r²SCAN + a Boltzmann size-effect model predicts that Ru2MgSc3 in P4/mmm, #123 ((100) single crystal, transport along [010], fully diffuse surface scattering (p = 0)) (remark: not checked against measurements; its bulk resistivity comes from a calculation that missed its lab check) has a thin-film resistivity at 295 K (5 nm thick) of 20.6 μΩ cm, a thin-film resistivity at 295 K (10 nm thick) of 16.9 μΩ cm and a thin-film resistivity at 295 K (20 nm thick) of 14.8 μΩ cm.